{"formula": "Zn(C2H3O2)2·2H2O", "sg": "C2/c", "case": "(201) surface", "xc": "r²SCAN+rVV10", "surface energy [J/m2]": 0.20}
{"formula": "PbHg3Ti4O12", "sg": "Im-3", "xc": "a fit to the RPA's screening (on r²SCAN's bands)", "inverse range of the screening [Å⁻¹]": 1.44}
{"formula": "ZrSnO4", "sg": "Pc", "xc": "HSE06", "calculated band gap [eV]": 4.79}
{"formula": "magnesium telluride (MgTe9)", "sg": "C2", "xc": "r²SCAN", "volume [Å³/atom]": 34.8}
{"formula": "Ag2Sc3AsTe4", "sg": "R-3m", "xc": "r²SCAN", "volume [Å³/atom]": 25.1}
{"formula": "MgAg2Sn", "sg": "Fm-3m", "case": "(111) surface", "xc": "r²SCAN", "remark": "perhaps lowered by a distortion", "surface energy [J/m2]": 0.53}
{"formula": "NaBa2Ir intermetallic", "sg": "Cmcm", "xc": "optB86b-vdW", "volume [Å³/atom]": 34.8}
{"formula": "Cu3Se4", "sg": "R-3m", "case": "(01-15) surface", "xc": "r²SCAN+rVV10", "surface energy [J/m2]": 0.47}
{"formula": "barium bismuth oxide (Ba7Bi8O24)", "sg": "I-4", "xc": "r²SCAN, for the best-conducting or the mean polarisation", "remark": "above a zero of ε1 at 0.55 eV that is too damped to count", "energy of the lowest plasmon for the best-conducting or the mean polarisation [eV]": 1.72}
{"formula": "iridium platinum phosphide (Ir2Pt3P10)", "sg": "P21/c", "xc": "HSEsol", "volume [Å³/atom]": 14.9}
{"formula": "Na5C8S2", "sg": "Amm2", "case": "no spin", "xc": "r²SCAN", "density [g/cm³]": 1.91, "cohesive energy [eV/atom]": 5.27, "states at Fermi level [per eV per atom]": 0.165}
{"formula": "LiCu2Bi7Sb2", "sg": "P3m1", "xc": "r²SCAN+rVV10", "net moment [μB/atom]": 0.00}
{"formula": "Sc2AsSe", "sg": "P63/mmc", "case": "spin-orbit: if heavy", "xc": "phonons alone in r²SCAN, at 300 K", "phonon-limited resistivity at 300 K [μΩ cm]": 26.54, "mean free path of electrons at 300 K in r2SCAN, with any correction for spin-orbit coupling [nm]": 6.7}
{"formula": "Sn2O(PO4)2", "sg": "Pnma", "xc": "Boltzmann equation in r²SCAN", "share of the lattice thermal conductivity that is tunnelling between modes at 300 K by the Boltzmann equation in r2SCAN [%]": 22.56, "mean width of the phonons, as a share of their frequency, at 300 K by the Boltzmann equation in r2SCAN [%]": 3.28}
{"formula": "yttrium tantalum boride (YTaB4)", "sg": "Pbam", "case": "(110) slab", "xc": "r²SCAN", "work function [eV]": 3.85}
{"formula": "Ag2SiTe3", "sg": "Cc", "xc": "r²SCAN", "volume [Å³/atom]": 30.4}
{"formula": "NiPt6I14", "sg": "Cmce", "xc": "r²SCAN", "volume [Å³/atom]": 36.8}
{"formula": "Ta5Ru3 intermetallic", "sg": "Im-3m", "case": "spin-orbit: if heavy", "xc": "the bands' velocities (r²SCAN, with PBEsol's spin-orbit correction)", "plasma energy in r2SCAN, with any correction for spin-orbit coupling [eV]": 3.71}
{"formula": "barium strontium zirconium oxide (Ba3SrZr4O12)", "sg": "Cmcm", "xc": "r²SCAN", "density [g/cm³]": 5.99, "energy above competing phases [meV/atom]": 11, "cohesive energy [eV/atom]": 6.81}
{"formula": "indium aluminum fluoride (In2AlF9)", "sg": "P321", "case": "(0001) slab", "xc": "r²SCAN", "surface energy [J/m2]": 0.88}
{"formula": "magnesium platinum sulfide (MgPtS3)", "sg": "R-3", "xc": "G₀W₀@r²SCAN, with spin-orbit coupling where it matters, averaged at 300 K, over all directions", "mean electron mass by G0W0 [mₑ]": 1.16}
{"formula": "copper aluminum silicide (Cu6AlSi)", "sg": "Pmm2", "xc": "r²SCAN", "density [g/cm³]": 7.66, "energy above competing phases [meV/atom]": 12, "cohesive energy [eV/atom]": 4.08, "states at Fermi level [per eV per atom]": 0.27}
{"formula": "LaO", "sg": "Fm-3m", "xc": "PBEsol", "shear modulus [GPa]": 68, "Young's modulus [GPa]": 177}
{"formula": "magnesium platinum oxide (MgPtO3)", "sg": "R-3", "case": "temperature: 300", "xc": "Boltzmann equation in PET-MAD, on a structure that the potential relaxed and DFT didn't", "mean lattice thermal conductivity at 300 K by the Boltzmann equation in a learned potential [W/(m K)]": 18.60, "lattice thermal conductivity in its best direction at 300 K by the Boltzmann equation in a learned potential [W/(m K)]": 21.50, "lattice thermal conductivity in its worst direction at 300 K by the Boltzmann equation in a learned potential [W/(m K)]": 12.78, "ratio of the best direction's lattice thermal conductivity to the worst's at 300 K by the Boltzmann equation in a learned potential": 1.68, "mean lattice thermal conductivity with one isotope of each element at 300 K by the Boltzmann equation in a learned potential [W/(m K)]": 18.78, "mean width of the phonons, as a share of their frequency, at 300 K by the Boltzmann equation in a learned potential [%]": 0.95}
{"formula": "silver zinc indium telluride (AgZnInTe3)", "sg": "Cm", "xc": "HSE06", "calculated band gap [eV]": 1.01}
{"formula": "LaAg8In4 intermetallic", "sg": "I4/mcm", "xc": "r²SCAN", "net moment [μB/atom]": 0.00}
{"formula": "GaGeO2N", "sg": "C2/m", "xc": "an optimally tuned hybrid (PBE-based, with a spin-orbit correction)", "calculated excess of the least direct gap over the band gap, by the optimally tuned hybrid [eV]": 0.38}
{"formula": "lanthanum nickel silicide (LaNiSi)", "sg": "I41md", "xc": "Meep, on r²SCAN", "wire-grid extinction ratio at 248 nm [dB]": 27.5, "wire-grid transmittance at 248 nm [%]": 44}
{"formula": "CuPd4O5", "sg": "P42/m", "case": "temperature: 300", "xc": "Boltzmann equation in PET-MAD, on a structure that the potential relaxed and DFT didn't", "share of the lattice thermal conductivity that is tunnelling between modes at 300 K by the Boltzmann equation in a learned potential [%]": 1.27, "share of the heat-carrying phonons' scattering that is by four-phonon collisions at 300 K by the Boltzmann equation in a learned potential [%]": 8.3, "free path beyond which half of the heat is carried at 300 K by the Boltzmann equation in a learned potential [nm]": 108.9, "lattice thermal conductivity along a at 300 K by the Boltzmann equation in a learned potential [W/(m K)]": 32.61, "lattice thermal conductivity along b at 300 K by the Boltzmann equation in a learned potential [W/(m K)]": 32.61, "lattice thermal conductivity along c at 300 K by the Boltzmann equation in a learned potential [W/(m K)]": 34.22}
{"formula": "BeSiO3", "sg": "Aem2", "xc": "HSEsol", "calculated least direct gap [eV]": 7.71, "density [g/cm³]": 2.72, "energy above competing phases [meV/atom]": 29}
{"formula": "titanium niobium oxide (Ti2Nb7O9)", "sg": "P4/mmm", "xc": "Meep, on r²SCAN+U", "wire grid's extinction ratio at 365 nm [dB]": 21.5, "wire grid's transmittance at 365 nm [%]": 64}
{"formula": "bismuth cobalt manganese oxide (Bi2CoMnO6)", "sg": "P21/c", "xc": "r²SCAN+U", "volume [Å³/atom]": 11.8}